Calculated properties

| Crystal | Symmetry | Case | Theory | Unrelaxed defect formation energy [eV] |
|---|---|---|---|---|
| BeCu₂GeS₄ | I4̄2m | neutral Ge vacancy, germanium-rich environment | r2SCAN | 3.61 |